DFT results

Compound	Space group	Case	Method	Remark	Isotropic part of the ¹⁷O hyperfine tensor [MHz]	¹⁷O anisotropic hfi parameter (A∥ − a)/2 [MHz]
monoclinic hafnium dioxide	P2_1/c	Va_O–Ba_Hf center, charge +1, spin 1/2, on the O site with 3 Hf at a mean 2.08 Å, about C1 symmetry, nucleus: O with 2 Hf at 2.07 to 2.25 Å, 1 O at 2.31 Å and 1 Ba at 2.42 Å, with the most spin	r2SCAN on HSE06 geometries	this charge is never the stable one; in a test radical the isotropic part was over 25% off the all-electron value	-90.0	-97.8